DFT results

Formula	Space group	System	Functional	Remark	Result
In<sub>6</sub>NP<sub>5</sub>	Pmm2, no. 25	neutral point defect V<sub>P</sub> (site 3 of 3), 24-atom cell, chemical potentials of the pure elements	r²SCAN	-	defect formation energy 2.55 eV
Al6PAs3Sb2	P3m1	neutral Sb vacancy (site 1 of 2), 48-atom cell	r²SCAN+D4	doubtful	net spin moment of the cell 1 μB
BaRh<sub>6</sub>Ge<sub>4</sub>	P-6m2, no. 187	neutral point defect B<sub>i</sub>, 33-atom cell, chemical potentials of the pure elements	PBEsol	-	defect formation energy 0.75 eV
Cs<sub>4</sub>HBr<sub>3</sub>	Cmmm, no. 65	neutral point defect H<sub>i</sub>, 32-atom cell, chemical potentials of the pure elements	LDA	doubtful: it includes the strain energy of another functional's geometry	defect formation energy 0.37 eV
Pd3B2	R-3c	-	PET-OMAD-S (machine-learned potential)	-	volume 11.6 Å³/atom
Hf<sub>3</sub>Zr<sub>2</sub>C<sub>3</sub>N<sub>2</sub>	P1, no. 1	neutral point defect Hf<sub>Zr</sub> (site 1 of 2), supercell size: 30 atoms	r²SCAN	-	density of states within about 0.4 eV of the Fermi level 0.208 states/eV per atom
TiCoGe	Pnma, no. 62	point defect Al<sub>Ge</sub>, substitution level 1/8	HSE06	-	substitution energy 0.64 eV
GaTaO4	Pna21	-	r²SCAN	-	energy of formation -2.68 eV/atom
PbCd<sub>2</sub>Te<sub>3</sub>	P1, no. 1	-	mTASK	-	calculated widest gap near the Fermi level 2.006 eV; calculated gap between filled and empty levels 2.006 eV
ordered KAlSe<sub>0.5</sub>S<sub>0.5</sub>Te	C2, no. 5	-	PBEsol+D3(BJ)	doubtful: it relaxed to a cell whose proportions differ from the given one's by over 8%	volume 29.3 Å³/atom
Hf<sub>5</sub>Ru<sub>6</sub>Sn	Immm, no. 71	-	OFR2	-	density of states within about 0.4 eV of the Fermi level 0.191 states/eV per atom
Pd<sub>3</sub>S<sub>4</sub>	Fd-3m, no. 227	point defect Se<sub>S</sub>, substitution level 1/32	PET-MAD-S 1.6 (machine-learned potential)	-	substitution energy 0.11 eV